DFT results

With rev-vdW-DF2, we obtain for the conversion of adsorbed CHCHO and adsorbed oxygen into adsorbed CCHO and adsorbed OH on Mo(321) a carbon-hydrogen distance in the activated complex (bond being broken) of 1.53 Å, a H–O distance in the transition state, forming bond of 1.25 Å, an imaginary frequency of the transition state (magnitude, rigid slab) of 1465 cm⁻¹, a net Bader charge of the adsorbate at the transition state of -2.30 e and a ZPE correction to the forward barrier of -0.15 eV.

Calculations on the reaction Ru(C6H6)(chd)* → Ru(cyclo[CH2CHCHCHCHCH])(C6H6)* + H* on Ru(0001) precovered with 1.3 chd per nm² (1.59 nm² cell, chd: 1,3-cyclohexadiene) with rev-vdW-DF2 (remark: the search may have missed a lower arrangement of the layer) yield a carbon-hydrogen distance in the activated complex (bond being broken) of 1.57 Å, an imaginary frequency of the transition state (magnitude, rigid slab) of 877 cm⁻¹, a net Bader charge of the adsorbate at the transition state of -0.15 e and a ZPE correction to the forward barrier of -0.13 eV.

With rev-vdW-DF2, we obtain for the reaction Rh(cod)(Cp)* → Rh(cyclo[CH2CH2CHCHCH2CHCHCH])(Cp)* + H* on Rh(111) precovered with 7.6 O per nm² (1.57 nm² cell, cod: 1,5-cyclooctadiene) (remark: the layer rearranges into a higher form than its reference, and a lower one may exist; the search may have missed a lower arrangement of the layer) a carbon-hydrogen distance in the activated complex (bond being broken) of 1.60 Å, an imaginary frequency of the transition state (magnitude, rigid slab) of 734 cm⁻¹, a net Bader charge of the adsorbate at the transition state of 0.63 e and a ZPE correction to the forward barrier of -0.13 eV.

With rev-vdW-DF2, we obtain for the reaction cyclo[C(CH2CH3)CH2CH2CHCH]* → EtCpH* + H* on Ir(111) (EtCpH: 1-ethylcyclopentadiene) a carbon-hydrogen distance in the activated complex (bond being broken) of 1.46 Å, an imaginary frequency of the transition state (magnitude, rigid slab) of 695 cm⁻¹, a net Bader charge of the adsorbate at the transition state of -0.01 e and a ZPE correction to the forward barrier of -0.09 eV.